Simulation summary

| crystal | space group | theory | maximum n⁷p²/(ρv) for Brillouin scattering [10⁻⁹ m² s/kg] | pressure derivative of the average refractive index (dn/dP) [10⁻³ per GPa] | stress-optical constant C_max [per TPa] | maximum acousto-optic figure of merit M2 for longitudinal waves [10⁻¹⁵ s³/kg] |
|---|---|---|---|---|---|---|
| SrAgTeF | P4/nmm | r2SCAN+rVV10 | 233 | 5.26 | 17.79 | 4.05 |
| KBaInBr4 | Cc | r2SCAN+rVV10 | 812.5 | 39.12 | 39.3 | 66.53 |
| Ba6N3HI2 | P-3m1 | r2SCAN+rVV10 | 1508.7 | 21.68 | 59.76 | 30.2 |
| RbSiH3 | P21/m | r2SCAN+rVV10 | 1985.8 | 68.10 | 29.9 | 114.2 |